Simulation summary

When the band of the O-H stretch of hydrogen-bonded OH bonded to Si (the higher in wavenumber of 2 such; one mode per cell) at the reacting site after the step Hf-O-H* + ZnEt2 → Hf-O-ZnEt* + C2H6 (earlier: HfCl4 binds at O-H and loses Cl as HCl, then H2O replaces the grafted group's Cl with OH, releasing HCl (three times)) on α-cristobalite SiO2(101) with 4.9 single silanols per nm² (1.6 nm² cell) is calculated with rev-vdW-DF2 (remark: the product may have lower forms), the mean length of the bonds involved in the stretch is 0.992 Å.